Calculated properties

[r²SCAN] hexagonal ZrO, absolute temperature 300 K: cubic anharmonic force as a percentage of the harmonic force at classical thermal displacements = 13, 4ph percentage of the scattering rate of heat-carrying modes = 2, coherences' conductivity κC as a percentage of total lattice thermal conductivity = 0.00
[r²SCAN] Hf1 La1 Nb1 O6 in P-31c, absolute temperature 300 K: cubic anharmonic force as a percentage of the harmonic force at classical thermal displacements = 15, 4ph percentage of the scattering rate of heat-carrying modes = 6, coherences' conductivity κC as a percentage of total lattice thermal conductivity = 12